With r2SCAN meta-GGA, we obtain for orthorhombic Ba2PtSn3 (Pmm2) a shear modulus μ of 20.8 GPa, a modulus of elasticity of 53.8 GPa, a negative ratio of transverse to axial strain of 0.29, a density of 6.89 g/cc, a bulk modulus B of 40.6 GPa and an elastic anisotropy (universal index) of 0.54.
With r2SCAN meta-GGA, we obtain for rhombohedral Y2Cu2Se (R-3m) a shear modulus μ of 25.1 GPa, a modulus of elasticity of 68.3 GPa, a negative ratio of transverse to axial strain of 0.36, a density of 6.04 g/cc, a bulk modulus B of 79.5 GPa and an elastic anisotropy (universal index) of 0.20.
With r2SCAN meta-GGA, we obtain for rhombohedral La3PdO6 (R-3) a shear modulus μ of 54.6 GPa, a modulus of elasticity of 144 GPa, a negative ratio of transverse to axial strain of 0.32, a density of 6.63 g/cc, a bulk modulus B of 131 GPa and an elastic anisotropy (universal index) of 0.21.
Calculations on BaY2Mg3 (P4/mmm) with r2SCAN meta-GGA yield a shear modulus μ of 17.3 GPa, a modulus of elasticity of 43.4 GPa, a negative ratio of transverse to axial strain of 0.26, a density of 3.39 g/cc, a bulk modulus B of 29.8 GPa and an elastic anisotropy (universal index) of 2.5.
With r2SCAN meta-GGA, we obtain for orthorhombic Sc3ZrAs4 (Cmmm) a shear modulus μ of 67.2 GPa, a modulus of elasticity of 165 GPa, a negative ratio of transverse to axial strain of 0.23, a density of 5.35 g/cc, a bulk modulus B of 100 GPa and an elastic anisotropy (universal index) of 0.47.
With r2SCAN+U, we obtain for SrMnTeO6 (P312) a shear modulus μ of 53.6 GPa, a modulus of elasticity of 138 GPa, a negative ratio of transverse to axial strain of 0.29, a density of 5.01 g/cc, a bulk modulus B of 101 GPa and an elastic anisotropy (universal index) of 1.0.
Calculations on monoclinic Ta2V3C4 (C2/m) with r2SCAN meta-GGA yield a shear modulus μ of 166 GPa, a modulus of elasticity of 412 GPa, a negative ratio of transverse to axial strain of 0.24, a density of 9.76 g/cc, a bulk modulus B of 264 GPa and an elastic anisotropy (universal index) of 0.16.
Calculations on tetragonal LaRuGa6 (P4/mmm) with r2SCAN meta-GGA yield a shear modulus μ of 37.4 GPa, a modulus of elasticity of 98.8 GPa, a negative ratio of transverse to axial strain of 0.32, a density of 7.26 g/cc, a bulk modulus B of 91.6 GPa and an elastic anisotropy (universal index) of 0.06.
Calculations on rhombohedral GaGeSe (R-3m) with r2SCAN+rVV10 yield a shear modulus μ of 24.1 GPa, a modulus of elasticity of 59.9 GPa, a negative ratio of transverse to axial strain of 0.24, a density of 5.09 g/cc, a bulk modulus B of 33.8 GPa and an elastic anisotropy (universal index) of 2.0.
With r2SCAN meta-GGA, we obtain for hexagonal Ba2AuZnGe2 (P-6m2) a shear modulus μ of 28.2 GPa, a modulus of elasticity of 71.0 GPa, a negative ratio of transverse to axial strain of 0.26, a density of 6.73 g/cc, a bulk modulus B of 48.2 GPa and an elastic anisotropy (universal index) of 0.08.
With r2SCAN meta-GGA, we obtain for tetragonal NiPdIn2 (P4/mmm) a shear modulus μ of 40.5 GPa, a modulus of elasticity of 110 GPa, a negative ratio of transverse to axial strain of 0.36, a density of 10.1 g/cc, a bulk modulus B of 136 GPa and an elastic anisotropy (universal index) of 1.7.
Calculations on orthorhombic Rb2KAlAs2 (Ibam) with r2SCAN+rVV10 yield a shear modulus μ of 12.0 GPa, a modulus of elasticity of 29.9 GPa, a negative ratio of transverse to axial strain of 0.25, a density of 3.35 g/cc, a bulk modulus B of 18.9 GPa and an elastic anisotropy (universal index) of 0.50.
With r2SCAN meta-GGA, we obtain for Ca2Ga3Ge (Pmm2) a shear modulus μ of 43.2 GPa, a modulus of elasticity of 103 GPa, a negative ratio of transverse to axial strain of 0.19, a density of 4.43 g/cc, a bulk modulus B of 52.2 GPa and an elastic anisotropy (universal index) of 0.80.
With r2SCAN meta-GGA, we obtain for rhombohedral KZn4Sb3O12 (R3) a shear modulus μ of 52.3 GPa, a modulus of elasticity of 138 GPa, a negative ratio of transverse to axial strain of 0.32, a density of 5.69 g/cc, a bulk modulus B of 127 GPa and an elastic anisotropy (universal index) of 0.24.
Calculations on triclinic Cu2MgMn4(PO4)6 (P1) with r2SCAN+U yield a shear modulus μ of 40.0 GPa, a modulus of elasticity of 104 GPa, a negative ratio of transverse to axial strain of 0.31, a density of 3.55 g/cc, a bulk modulus B of 83.4 GPa and an elastic anisotropy (universal index) of 1.2.
Calculations on rhombohedral ZnNi2IrO6 (R3) with r2SCAN+U yield a shear modulus μ of 62.0 GPa, a modulus of elasticity of 166 GPa, a negative ratio of transverse to axial strain of 0.34, a density of 7.65 g/cc, a bulk modulus B of 170 GPa and an elastic anisotropy (universal index) of 0.66.